Calculated properties

[SCAN] orthorhombic AlGa2NP2 [Imm2, No. 44]: hole effective mass (harmonic mean over directions) = 0.266 m0
[r²SCAN+SOC] tetragonal ordered Sr0.5Ca0.5Te3 [P-4, No. 81]: hole effective mass (harmonic mean over directions) = 0.860 m0
[SOGGA] rhombohedral IrCsS2 [R-3m, No. 166]: hole effective mass (harmonic mean over directions) = 0.704 m0, modulus of rigidity (Hill average) = 46.52 GPa, VRH Young's modulus = 117.0 GPa, single-crystal elastic constant C11 = 184.2 GPa, single-crystal elastic constant C12 = 53.76 GPa
[rVV10] monoclinic Ga2In2Se2STe [Cm, No. 8] (remark: doubtful: the gap is so narrow that the bands may be inverted): hole effective mass (harmonic mean over directions) = 0.215 m0
[TASK] monoclinic GaInSTe2 [Cc, No. 9]: hole effective mass (harmonic mean over directions) = 0.486 m0
[GGA-PBEsol] tetragonal AlGaCaS4 [P4/nbm, No. 125]: hole effective mass (harmonic mean over directions) = 0.753 m0, modulus of rigidity (Hill average) = 26.40 GPa, VRH Young's modulus = 65.78 GPa, single-crystal elastic constant C11 = 66.28 GPa, single-crystal elastic constant C12 = 28.31 GPa
[LAK] trigonal ScRbGeBr6 [P312, No. 149]: hole effective mass (harmonic mean over directions) = 3.643 m0
[MS-B86bl] rhombohedral Zn3Mg2STe4 [R3m, No. 160]: hole effective mass (harmonic mean over directions) = 0.292 m0